Calculated properties

C20H12Cl4N2 in P21/c, monoclinic
functional: r2SCAN+rVV10
energy above hull: 324 meV/atom
cohesive energy: 5.17 eV/atom
density: 1.57 g/cm³

Sc4AuC3 in P63/mmc, hexagonal
functional: DFT (r2SCAN)
nearest neighbours (Sc–C): 2.20 Å
nearest neighbours (Sc–Au): 2.97 Å